Simulation summary

formula, space group, method, result
NbFe4Ag, F-43m, r2SCAN meta-GGA, mean Bader charge (Nb) 1.05 e; mean Bader charge (Fe) -0.15 e; mean Bader charge (Ag) -0.44 e
CsCaBiF6, Imma, r2SCAN meta-GGA, mean Bader charge (Cs) 0.94 e; mean Bader charge (Ca) 1.68 e; mean Bader charge (Bi) 2.25 e; mean Bader charge (F) -0.81 e
C8H8O, #14, r²SCAN+rVV10, mean Bader charge (C) 0.08 e; mean Bader charge (H) 0.07 e; mean Bader charge (O) -1.21 e
La6Au2PN, #14, r²SCAN+rVV10, mean Bader charge (La) 1.30 e; mean Bader charge (Au) -2.08 e; mean Bader charge (P) -1.82 e; mean Bader charge (N) -1.84 e
La4S2Br3, P-3m1, r²SCAN+rVV10, mean Bader charge (La) 1.47 e; mean Bader charge (S) -1.71 e; mean Bader charge (Br) -0.82 e
Ca2La2RhPt2 intermetallic, #12, r2SCAN meta-GGA, mean Bader charge (Ca) 1.31 e; mean Bader charge (La) 1.39 e; mean Bader charge (Rh) -1.86 e; mean Bader charge (Pt) -1.77 e
rutile MnF2, -, r²SCAN+U, mean Bader charge (Mn) 1.66 e; mean Bader charge (F) -0.83 e
CoGa2TeO8, #65, r²SCAN+U, mean Bader charge (Co) 1.72 e; mean Bader charge (Ga) 2.06 e; mean Bader charge (Te) 3.46 e; mean Bader charge (O) -1.16 e
lithium magnesium ruthenium oxide Li3Mg2RuO6, #12, r2SCAN meta-GGA, mean Bader charge (Li) 0.90 e; mean Bader charge (Mg) 1.75 e; mean Bader charge (Ru) 2.06 e; mean Bader charge (O) -1.38 e
Sr5Sn2 intermetallic, #15, r2SCAN meta-GGA, mean Bader charge (Sn) -2.62 e
barium silver gold phosphide Ba2AgAuP2, #187, r²SCAN+rVV10, mean Bader charge (Ba) 1.35 e; mean Bader charge (Ag) -0.15 e; mean Bader charge (Au) -0.54 e; mean Bader charge (P) -1.01 e
calcium rhodium antimonide CaRh6Sb4, #187, r2SCAN meta-GGA, mean Bader charge (Ca) 1.41 e; mean Bader charge (Rh) -0.46 e; mean Bader charge (Sb) 0.34 e
TaNb12Sn3 intermetallic, #47, r2SCAN meta-GGA, mean Bader charge (Ta) -0.33 e; mean Bader charge (Nb) 0.28 e; mean Bader charge (Sn) -1.01 e
cesium rubidium indium bromide CsRbInBr3, #65, r²SCAN+rVV10, mean Bader charge (Cs) 0.84 e; mean Bader charge (Rb) 0.85 e; mean Bader charge (In) 0.65 e; mean Bader charge (Br) -0.78 e
Tl2TeS3, Pnma, r²SCAN+rVV10, mean Bader charge (Tl) 0.62 e; mean Bader charge (Te) 1.17 e; mean Bader charge (S) -0.80 e
RhAg8 intermetallic, #139, r2SCAN meta-GGA, mean Bader charge (Rh) -0.24 e; mean Bader charge (Ag) 0.03 e
nickel germanide Ni7Ge, #225, r2SCAN meta-GGA, mean Bader charge (Ni) -0.03 e; mean Bader charge (Ge) 0.20 e
La2Mg4PdAg intermetallic, #38, r2SCAN meta-GGA, mean Bader charge (La) 1.14 e; mean Bader charge (Mg) 0.89 e; mean Bader charge (Pd) -3.13 e; mean Bader charge (Ag) -2.71 e
MgPdPt intermetallic, #62, r2SCAN meta-GGA, mean Bader charge (Mg) 1.62 e; mean Bader charge (Pd) -0.60 e; mean Bader charge (Pt) -1.02 e
thallium copper rhodium fluoride Tl2CuRhF6, #225, r2SCAN meta-GGA, mean Bader charge (Tl) 0.90 e; mean Bader charge (Cu) 1.09 e; mean Bader charge (Rh) 1.48 e; mean Bader charge (F) -0.73 e
Ag2CrO5, C2/c, r2SCAN meta-GGA, mean Bader charge (Ag) 1.07 e; mean Bader charge (Cr) 2.18 e; mean Bader charge (O) -0.87 e
La2Ni5Al5 intermetallic, #6, r2SCAN meta-GGA, mean Bader charge (La) 1.36 e; mean Bader charge (Ni) -1.58 e; mean Bader charge (Al) 1.03 e
Mg2CuAu5 intermetallic, #55, r2SCAN meta-GGA, mean Bader charge (Mg) 1.64 e; mean Bader charge (Cu) 0.23 e; mean Bader charge (Au) -0.70 e
Nb2NiGa3 intermetallic, #194, r2SCAN meta-GGA, mean Bader charge (Nb) 0.73 e; mean Bader charge (Ni) -0.64 e; mean Bader charge (Ga) -0.28 e